DFT results

At the a mean-field microkinetic model on r2SCAN+rVV10//rev-vdW-DF2 (worse than guessing on published processes) level, Ru thermal ALD process RuH2(PF3)4/HI/H2 on Ru(0001) (doses: 10 Pa for 2 s then 100 Pa for 10 s then 100 Pa for 10 s, with 5 s purges) (remark: this model missed its lab check; unlimited, CVD-like growth from an endless supply of gas, with solid Ru2P favoured; the precursor alone deposits more if its residues can form a compound; not yet steady) shows a net Ru atom uptake per ALD cycle at 300 °C of 0.22 atoms/nm².